Compound & Functional & R_W–H (reacting bond in reactant 1) [Å] & MBO of the reacting W–H bond in reactant 1 & W partial charge in the first reactant (Hirshfeld scheme) [e] & Length of the reacting Si–Cl bond in the second reactant [Å] & Si–Cl Mayer bond order in the second reactant (reacting bond) & Hirshfeld atomic charge q(Si) in the second reactant [e] \\
\hline
the gas-phase ligand exchange WH2Cp2 + SiCl4 → WHCp2Cl + SiHCl3 & ωB97X-D3(BJ) & 1.70 & 0.90 & 0.17 & 2.02 & 1.25 & 0.34 \\